B20 CoSi(001) / one sheet of graphene / B20 CoSi(001) junction, bottom-up order, 4:15:4 commensurate surface cells, strain magnitude ≤ 1.5%, twist of 7° then 7° between successive close-packed rows, sheet zigzag rows taken as its close-packed rows; vdW-DF-cx (remark: the same calculation in r2SCAN missed its lab check; an idealized interface; a lower structure may exist); work of adhesion (between the lower CoSi and the graphene): 0.48 J/m²
all-(111) fcc Rh/rock-salt TiN/fcc Rh junction with 3 atomic planes of N-terminated TiN, bottom layer first, near-coincidence cell with 9, 7 and 9 surface unit cells, strain no more than 1.2%, twist angles between neighbouring crystals' close-packed directions θ_1 = 19°, θ_2 = 19°, parallel lead orientations (no twin); PBEsol (remark: the same calculation in r2SCAN missed its lab check; an idealized interface); work of adhesion (between the lower Rh and the TiN): 3.05 J/m²